Simulation summary

Within r2SCAN, MgBe2Se3 (magnesium beryllium selenide) (space group Cc, monoclinic) is found to have a cell volume per atom of 19.9 Å^3/atom. In the lab, NbO2F (Pm-3m) shows a density of 4 g/cm³. NbO2F (space group Amm2) was studied in r2SCAN+rVV10, where its volumetric mass density equals 3.89 g/cm³ and its cohesive energy equals 6.31 eV per atom. Within r2SCAN+rVV10, CeSnI6 (cerium tin iodide) (space group P-31c, trigonal) is found to have an E_form of -0.97 eV per atom. KBiSI2 (space group P21/m, monoclinic) was studied in r2SCAN, where its cell volume per atom equals 37.5 Å^3/atom. SrCuN (space group Pnma) was studied in r2SCAN, where its E_form equals -0.55 eV per atom. HfFe2Si2 (hafnium iron silicide) (space group Pbcm, orthorhombic) was studied in r2SCAN, where its cell volume per atom equals 13.2 Å^3/atom. Within r2SCAN, BaZn2 intermetallic (space group Imma, orthorhombic) is found to have a bulk modulus B0 of 32 GPa. LaTh2O4N (space group R3m, rhombohedral) was studied in an optimally tuned hybrid (PBE-based, with a spin-orbit correction), where its calculated optimally tuned hybrid-functional separation between the lowest direct gap and the fundamental gap equals 0.01 eV.